Simulation summary

[PET-MAD-S 1.6 (machine-learned potential)] orthorhombic V6MoW3 in Amm2, No. 38, constrained to the Nb6MoW3 lattice (remark: without LO-TO splitting): top optical phonon = 221 cm-1
[r²SCAN+SOC] Cs2RuBr2Cl4 in I4/mmm: net moment = 0.22 μB/atom